Calculated properties

ZrAuLi (space group I4mm), cell parameters taken from ZrAuCu by DFT-LDA => calculated band gap 0.0 eV
BaSrIrNiO6 (space group F-43m) by r²SCAN (remark: without LO-TO splitting) => highest zone-center phonon frequency 736 cm⁻¹